Computed values

Calculations on α-sodium trioxovanadate(V) with r2SCAN yield a shear modulus G of 21 GPa and an E of 52 GPa.

With r2SCAN, we obtain for Ti3Re in Fm-3m a shear modulus G of 31 GPa and an E of 88 GPa.

Calculations on HgZn2S3 in Fdd2 with r²SCAN+rVV10 yield a shear modulus G of 26 GPa and an E of 70 GPa.

Calculations on Er₂CuGe₄O₁₂ in P1̄, no. 2 with r2SCAN yield a shear modulus G of 46 GPa and an E of 120 GPa.

With r²SCAN+rVV10, we obtain for Cs₂SmF₅ in Pnma, no. 62 a shear modulus G of 14 GPa and an E of 35 GPa.

With r2SCAN, we obtain for NaCuZrSe₃ in Pnma, no. 62 a shear modulus G of 18 GPa and an E of 46 GPa.

Calculations on Sc₂AlTi₂N₃ in P6₃/mmc, no. 194 with r2SCAN yield a shear modulus G of 144 GPa and an E of 341 GPa.

With r2SCAN, we obtain for TaRuSb in F4̄3m, no. 216 a shear modulus G of 78 GPa and an E of 206 GPa.

With r2SCAN, we obtain for thulium phosphide (TmP) in Fm3̄m, no. 225 a shear modulus G of 71 GPa and an E of 170 GPa.

With r2SCAN, we obtain for ordered K₀.₇₅Li₀.₂₅Au₂ in R3m, no. 160 a shear modulus G of 20 GPa and an E of 54 GPa.

With r2SCAN, we obtain for Lu₃PtAl₃Ge₂ in P6̄2m, no. 189 a shear modulus G of 66 GPa and an E of 165 GPa.

With r2SCAN, we obtain for Sc₅Si₃ in P6₃/mcm, no. 193 a shear modulus G of 77 GPa and an E of 180 GPa.

Calculations on NbSeSCl₂ in P1̄, no. 2 with r²SCAN+rVV10 yield a shear modulus G of 17 GPa and an E of 43 GPa.

Calculations on La₃Re₂O₁₀ in C2/m, no. 12 with r2SCAN yield a shear modulus G of 57 GPa and an E of 150 GPa.

With r2SCAN, we obtain for MnRh4In3 in Im-3m a shear modulus G of 78 GPa and an E of 204 GPa.

With r²SCAN+U, we obtain for RaCo2(PO4)2 in P-3 a shear modulus G of 21 GPa and an E of 57 GPa.

With r²SCAN+rVV10, we obtain for InGaTe in P3m1, no. 156 a shear modulus G of 21 GPa and an E of 53 GPa.

Calculations on Li₂Ni₃F₈ in C2/m, no. 12 with r2SCAN yield a shear modulus G of 23 GPa and an E of 61 GPa.

With r²SCAN+U, we obtain for Cu₂Zn₃(AsO₄)₄ in P1, no. 1 a shear modulus G of 28 GPa and an E of 71 GPa.

With r²SCAN+D4, we obtain for silver subfluoride (Ag₂F) in P3̄m1, no. 164 a shear modulus G of 23 GPa and an E of 65 GPa.

Calculations on Ca2Hf3O8 in C2/m with r2SCAN yield a shear modulus G of 55 GPa and an E of 144 GPa.

Calculations on GdRu₂Al₁₀ in Cmcm, no. 63 with r2SCAN yield a shear modulus G of 78 GPa and an E of 193 GPa.

With r2SCAN, we obtain for U₂OsC₂ in I4/mmm, no. 139 a shear modulus G of 60 GPa and an E of 163 GPa.

Calculations on KZr₄Se₈ in R3̄m, no. 166 with r2SCAN yield a shear modulus G of 14 GPa and an E of 35 GPa.

Calculations on strontium orthoborate (Sr₃(BO₃)₂) in Pnnm, no. 58 with r2SCAN yield a shear modulus G of 34 GPa and an E of 91 GPa.

With r²SCAN+rVV10, we obtain for LaPdIn in P6̄2m, no. 189 a shear modulus G of 24 GPa and an E of 66 GPa.

With r2SCAN, we obtain for Ba₂Nb₅O₉ in P4/mmm, no. 123 a shear modulus G of 116 GPa and an E of 290 GPa.

With r²SCAN+rVV10, we obtain for MgSnBi₂ in I4̄2d, no. 122 a shear modulus G of 13 GPa and an E of 36 GPa.

Calculations on TiIn₃ in I4/mmm, no. 139 with r2SCAN yield a shear modulus G of 47 GPa and an E of 118 GPa.

Calculations on Mg2SbN3 in C2/m with r2SCAN yield a shear modulus G of 137 GPa and an E of 323 GPa.

Calculations on MgZr₂N in R3̄m, no. 166 with r2SCAN yield a shear modulus G of 42 GPa and an E of 109 GPa.

With r2SCAN, we obtain for Ti₂Sn₃O₁₀ in Cmm2, no. 35 a shear modulus G of 105 GPa and an E of 271 GPa.